rhombohedral molybdenum diboride | WC (remark: doubtful: it includes the strain energy of another functional's geometry) | formation energy -0.51 eV per atom; vs experiment: MoB2 (hexagonal, P6/mmm): formation enthalpy -96.2 kJ/mol (298 K)
ordered CrRuFeIn0.5Ga0.5 [P-4m2, #115], 1/1 SL | r2SCAN+SOC | magnetic moment 0.82 μB per atom
B1 Ru1 Y2 Zn1 [P4/mmm, #123] | r2SCAN-L | density of states within about 0.4 eV of the Fermi level 0.553 states/eV per atom
AlAg [P-3m1], 4 + 4 superlattice | rSCAN | density of states within about 0.4 eV of the Fermi level 0.286 states/eV per atom